First-principles data

Formula  Space group  Case  Theory  Remark  Result
orthorhombic Ba₂Mg₄AgAuSi₂  Amm2  -  r2SCAN meta-GGA  -  mean interatomic distance between silver and its 5 nearest neighbouring atoms 2.848 Å
(10-10)-oriented hexagonal scandium manganese arsenide Sc₆MnAs₂ surface  P-62m  18.7 Å thick  HSE06 hybrid DFT  doubtful: it includes the strain energy of another functional's geometry  E_surf 1.06 J/m²
3R-CuInO₂  -  -  HSE06 hybrid DFT  -  computed widest band gap in the vicinity of the Fermi level 1.681 eV; computed HOMO-LUMO gap 1.681 eV
tetragonal Sr₂IrCu₃Ga₄ intermetallic  P-4m2  neutral copper monovacancy (V_{Cu}) (4-fold site), 30-atom supercell  BEEF-vdW  -  density of electronic states g(E) within roughly 0.4 eV on either side of the Fermi level 0.501 states/eV per atom
monoclinic Sn₃S₃Se₂Te  Cm  freestanding sheet, number of layers: 1  r2SCAN+D3(BJ)  doubtful  ionization energy 5.86 eV
tetragonal MoCo₃Al₂ intermetallic  P4/mmm  (101) slab, 5.2 Å thick  HSE06 hybrid DFT  doubtful: it includes the strain energy of another functional's geometry  E_surf 3.03 J/m²
rhombohedral indium chromium oxide InCrO₂  R-3m  -  SevenNet-l3i5 (machine-learned potential)  -  atomic volume 13.6 Å³ per atom
hexagonal CrIr₂ intermetallic  P-62m  (10-10) slab, 18.5 Å thick  BLYP  -  work function 4.38 eV